First-principles data

According to r²SCAN, an O atom (bonded to 3 In and 1 Zn; 2.61 Å from the defect) at an O vacancy with one H 4.1 Å away (charge +1; as H on metal; the missing O was bonded to 4 In; the metals nearest to the vacant site are In at 2.2 Å, In at 2.3 Å, In at 2.5 Å, In at 2.7 Å and Zn at 2.9 Å) in amorphous InZnO_x (In/Zn = 5/1) (remark: not checked against measurements; a learned potential made the glass; without the cell's charged background, about 0.2 eV higher per unit of positive charge; with the core hole its sign may differ) has an O 1s binding energy shift in the initial-state approximation, relative to the O mean in the pristine film of 0.47 eV and a defect-induced initial-state shift in the O 1s binding energy of the same atom of 0.17 eV.

According to r2SCAN molecular dynamics, the recoil ejection of H from the surface of amorphous HfO2 with 6.7 OH per nm² (kick along the outward normal to the H atom, which has 1 H-O bond to the surface and is outermost, 1.19 nm² cell at 0 K, one trajectory after a recoil of 6.176 eV) (remark: a learned potential made the glass) has an upward displacement of the H atom at 1.64 fs of 0.53 Å, an upward displacement of the H atom at 3.75 fs of 1.03 Å, an upward displacement of the H atom at 7.9 fs of 1.55 Å and an upward displacement of the H atom at 17.21 fs of 2.01 Å.